Simulation summary

## Si2N2O (Cmc2_1, orthorhombic), point defect O_N, overall spin moment 0 μB when the defect charge is -1, 1 μB when it is -2, metastable arrangement when it is -2
DFT-HSE06 results
remark: one charge is never the lowest (negative U); one charge would lose its carrier to a band; such values missed their lab check
relaxation energy in charge state -1, from the equilibrium geometry of charge state -2: 1.89 eV
Huang–Rhys factor S for relaxation in charge state -1 from the geometry of charge state -2: 51
effective phonon frequency ħΩ for charge state -1 in the -1/-2 configuration coordinate diagram: 33 meV
effective phonon frequency ħΩ for charge state -2 in the -1/-2 configuration coordinate diagram: 29 meV
emission FWHM at 0 K for hole capture in charge state -2: 0.64 eV

## low-density a-InGaZnO4 (5.53 g/cm³) with interstitial H, 168-atom supercell, sample 5
r2SCAN + transition-state theory results
remark: a learned potential made the glass; the activation energy is too high, to judge by measurements
log10 D_eff [cm²/s] (T = 100 °C, EF = CBM, trapping at q = -1): -20.4

## the reaction Ni(PF3)* → Ni* + PF3* on Ni-terminated δ-Ni2Si(100) (axes b < a < c) precovered with 1.9 PF3 per nm², 1.05 nm² cell
r2SCAN+rVV10//rev-vdW-DF2 results
remark: the same calculation in rev-vdW-DF2 missed its lab check on clean surfaces' barriers; the clean surface's value is doubtful
transition-state destabilisation relative to the clean surface, both energies referenced to the gas (positive = less stable): 0.15 eV

## gaseous HfMe(NMe2)2, name: bis(dimethylamido)(methyl)hafnium
binary-encounter-Bethe (BEB) theory on G0W0 levels//ωB97X-D3(BJ) results
remark: not checked against measurements
total electron-impact ionization cross section at 8 eV: 0.643 Å²
total electron-impact ionization cross section at 10 eV: 1.78 Å²
total electron-impact ionization cross section at 12 eV: 3.28 Å²
total electron-impact ionization cross section at 15 eV: 6.14 Å²
total electron-impact ionization cross section at 20 eV: 12.0 Å²
total electron-impact ionization cross section at 30 eV: 19.9 Å²

## Sc at the Cu/β-Si3N4 coincidence phase boundary, (111) plane of Cu against (0001) plane of β-Si3N4, 0.50 nm² of interface per solute atom, surface cell ratio 9:1, relative rotation 0°, residual Si3N4 strain -0.3% / -0.3%
RPBE results
remark: the same calculation in r2SCAN missed its lab check; an idealized interface, with no sites tried inside the Si3N4; the conductor would break within itself first; the fracture surfaces are metastable; includes a transfer of charge that parted faces wouldn't have
Rice-Wang change in work of separation per solute atom, solute on the Si3N4 fracture surface (negative if embrittling): -0.55 eV

## Al-doped wurtzite ZnO with Al on 12.5% of cation sites and charge-compensating vacancies on 6.25% of cation sites, fully relaxed, one Zn39Al6O48 SQS, uniform switching through the layered hexagonal (P6_3/mmc) structure
DFT-PBEsol results
remark: the same calculation in r2SCAN+rVV10 missed its lab check; real films switch at far lower fields
ideal coercive field from the steepest point of the switching energy profile, forward: 15.4 MV/cm
intrinsic Ec from the steepest slope of the path (backward): 14.0 MV/cm

## AlCl2I* → AlCl2* + I* on the Al-terminated D0₂₃ ZrAl3(110) surface
rev-vdW-DF2 results
remark: this method missed its lab check; the saddle is mainly another motion than the bond's breaking
forward activation barrier from the adsorbed reactant: 0.03 eV
Ea,app (from the gas-phase reactant): -2.34 eV

## fluorine-terminated m-ZrO2(-111) with a F surface density of 18.0 nm⁻², reaction Zr* + PEt3(g) → Zr(PEt3)* at a top Zr atom (originally bonded to 6 F; already out on the surface, 6.4 Å from its lattice site), 1.33 nm² cell of a rebuilt version of the surface
ωB97M-V//r2SCAN+rVV10 results
remark: not checked against measurements; a state may be metastable; the surface has many rebuilt forms, and lower ones may exist; the surface is metastable, as it has a lower form
energy of reaction for ligand uptake: -1.99 eV